{"compound": "gas-phase dissociative ionization e⁻ + SiH2(NMe2) → SiH2⁺ + NMe2 + 2 e⁻", "method": "r2SCAN-D4//ωB97X-D3(BJ)", "remark": "not checked against measurements", "thermochemical threshold energy at 0 K [eV]": 11.97}
{"compound": "gas-phase ion-pair formation e⁻ + MoMeCl4 → MoMeCl3⁺ + Cl⁻ + e⁻", "method": "B2GP-PLYP-D3(BJ)//ωB97X-D3(BJ)", "remark": "not checked against measurements", "thermochemical threshold energy at 0 K [eV]": 7.01}